dissociation of adsorbed HCHO into adsorbed HCO and H on Mo(110) at an EtCp precoverage of 2.3 nm⁻², 1.75 nm² of surface per periodic cell
functional: harmonic transition-state theory on RPBE//rev-vdW-DF2
remark: any barrier to entering the layer is left out
common logarithm of the reaction probability per surface collision from the gas phase at 300 °C, layer blocking not included: 0.0